rev-vdW-DF2 gives BH2F(ads) → BHF(ads) + H(ads) on the Mo(111) surface a TS B···H distance (bond cleavage) of 1.66 Å, a magnitude of the imaginary frequency at the transition state in the rigid-slab approximation of 385 cm^-1, a net QTAIM charge on the adsorbate in the transition state of -0.97 e and a ZPE correction to E_a,fwd of -0.08 eV.